First-principles data

Ta3Ru5B2 (P4/mbm), O at an interstitial site (O_i) by DFT (r2SCAN) => interstitial oxygen binding energy 0.60 eV, relaxation volume of one O interstitial 8.1 Å³, net spin moment change of the simulation cell after inserting one oxygen atom 0.00 μB
Ti2AlGe3 (Amm2) by DFT (r2SCAN) => E_form -0.41 eV/atom
ThPt2Ge2 (P4/nmm), (100) surface by DFT (r2SCAN) => workfunction 4.21 eV
Th5Ru19P12 (P-62m) by DFT (r2SCAN) => shear modulus G 104 GPa, Young's modulus E 271 GPa
TiMoN2 (P-6m2), neutral N-site vacancy (VN), N-rich by DFT (r2SCAN) => energy of formation 1.51 eV
vanadium antimonate (Pbcn) by r2SCAN+rVV10 => E_form -2.05 eV/atom
Zr2ON2 (C2/m), Ni at an interstitial site (Ni_i) by r2SCAN, against HSE06's band edges => donor energy level below the bottom of the conduction band 0.58 eV, ionization energy of the deepest defect level, measured from the nearer band edge 1.26 eV
Na3Mg4Sn4 (Immm) by r2SCAN+rVV10 => cell volume per atom 26.6 Å³ per atom